Computed values

- baddeleyite (zirconia), zirconium-site lanthanum neighboring zirconium-site titanium (LaZr–TiZr), charge -2, spin 1/2, about C1 symmetry, nucleus: Zr with 7 O at 2.05 to 2.32 Å, 3.55 Å from the atom with the most spin: HSE (remark: not checked against measurements) quadrupole interaction constant eQV_zz/h for zirconium-91 -31.0 MHz, η_EFG 0.51